Simulation summary

Crystal  System  Theory  Remark  Result
a-Al2O3 surface, no adsorbates  ligand transfer O* + TiF4 → O-TiF3* + F*, which hands F to a top Al atom (originally bonded to 3 O), 1.11 nm² cell  r2SCAN+rVV10  not checked against measurements; one patch of a glass that a learned potential made  ΔE_ads before reaction (negative if bound) -2.79 eV
glassy AlOF  ligand transfer F* + SiHCl(CH3)2 → H* + SiFCl(CH3)2, which hands H to a top Al atom (originally bonded to 4 F and 2 O), 1.39 nm² cell  rev-vdW-DF2//r2SCAN+rVV10  not checked against measurements; one site of one small amorphous model; the starting site has a lower form  ΔE_ads before reaction (negative if bound) -0.74 eV; overall reaction energy, separated reactants to separated products 0.49 eV; reaction energy before product desorption, relative to the separated reactants 0.74 eV
NH2- and H-covered GaN(10-10), each outermost Ga bearing one NH2 and each outermost N one H  reaction NH2* + N2H4 → NHNH2* + NH3 (surface group's replacement), 0.99 nm² cell  r2SCAN+rVV10  not checked against measurements  adsorption energy of the reactant before it reacts (negative values mean binding) -0.59 eV; reaction energy ΔE, separated reactants → separated products -0.02 eV; best-site reaction energy including product desorption, from separated reactants to separated products (best of the sites found) -0.21 eV; reaction energy ΔE, separated reactants → adsorbed products (before desorption) -0.43 eV; desorption energy of the gaseous product 0.41 eV
α-cristobalite SiO2(101) with single silanols (one OH per surface Si) at 4.9 per nm²  reaction O-BiCl2* + Sb(SiMe3)3 → O-BiCl(Sb(SiMe3)2)* + SiMe3Cl (ligand swap with a co-reactant; following O-H* + BiCl3 → O-BiCl2* + HCl; the grafted Bi is bonded to one O of the surface), 1.63 nm² cell  ωB97M-V//r2SCAN+rVV10  not checked against measurements  adsorption energy of the reactant before it reacts (negative values mean binding) -1.15 eV; reaction energy ΔE, separated reactants → separated products -1.02 eV; reaction energy ΔE, separated reactants → adsorbed products (before desorption) -1.29 eV; desorption energy of the gaseous product 0.27 eV
(01-12) facet of InF3  ligand transfer F* + SiCl4 → Cl* + SiFCl3, which hands Cl to a top In atom (originally bonded to 6 F; already with 2 Cl in place of as many F), 1.17 nm² cell  HSE06-D3(BJ)//r2SCAN+rVV10  not checked against measurements  ΔE_ads before reaction (negative if bound) -0.51 eV
(111) facet of SrF2  ligand transfer F* + AlCl(CH3)2 → CH3* + AlFCl(CH3), which hands CH3 to a top Sr atom (originally bonded to 7 F), 1.29 nm² cell  ωB97M-V//r2SCAN+rVV10  not checked against measurements  ΔE_ads before reaction (negative if bound) -1.95 eV; overall reaction energy, separated reactants to separated products 1.18 eV; reaction energy before product desorption, relative to the separated reactants -0.93 eV; product desorption energy 2.11 eV
clean germanium (001) surface with a 2×1 reconstruction  reaction H2O(g) → OH* + H* (dissociative adsorption; OH goes to the Sn atom and H to the Ge atom) at neighbouring atoms of two dimers in one row (bare Ge and bare Sn), 2.56 nm² cell  RPBE//r2SCAN+rVV10  not checked against measurements  adsorption energy of the reactant before it reacts (negative values mean binding) -0.22 eV; energy of the product relative to the separated reactants -0.15 eV
clean Ge(111)-2×2 with adatoms  reaction NH3(g) → NH2* + H* (dissociative adsorption; NH2 goes to the Ge adatom and H to the Ge rest atom) at an adatom and the nearest rest atom (bare Ge and bare Ge), 1.66 nm² cell  rev-vdW-DF2//r2SCAN+rVV10  not checked against measurements  adsorption energy of the reactant before it reacts (negative values mean binding) -0.38 eV; energy of the product relative to the separated reactants -0.17 eV
otherwise H-covered Si(001)-2×1 with rebonded SB steps  reaction Si2Cl6(g) → SiCl3* + SiCl3* (dissociative adsorption) at two neighbouring rebonded atoms at a step's foot (bare Si and bare Si), 4.73 nm² cell  ωB97M-V//r2SCAN+rVV10  not checked against measurements  adsorption energy of the reactant before it reacts (negative values mean binding) -1.81 eV; energy of the product relative to the separated reactants -3.69 eV
clean InN (10-10) facet  reaction N2H4(g) → N2H3* + H* (dissociative adsorption; N2H3 goes to the In atom and H to the N atom) at two bonded surface atoms (bare In and bare N), 1.61 nm² cell  HSE06-D3(BJ)//r2SCAN+rVV10  not checked against measurements  adsorption energy of the reactant before it reacts (negative values mean binding) -1.81 eV; energy of the product relative to the separated reactants -2.81 eV
hydroxylated wurtzite ZnO(0001) with 5.6×10¹⁴ cm⁻² bridging OH groups  reaction OH* + EtOH → OEt* + H2O (surface group's replacement), 1.08 nm² cell  ωB97M-V//r2SCAN+rVV10  not checked against measurements; a more strongly bound state lies off this path; the polar slab has an unscreened field  adsorption energy of the reactant before it reacts (negative values mean binding) -0.98 eV
glassy HfF4  ligand transfer F* + CCl4 → Cl* + CFCl3, which hands Cl to a top Hf atom (originally bonded to 6 F), 1.39 nm² cell  RPBE//r2SCAN+rVV10  not checked against measurements; one site of one small amorphous model  ΔE_ads before reaction (negative if bound) 0.41 eV; overall reaction energy, separated reactants to separated products 0.11 eV; reaction energy before product desorption, relative to the separated reactants 0.90 eV; product desorption energy -0.78 eV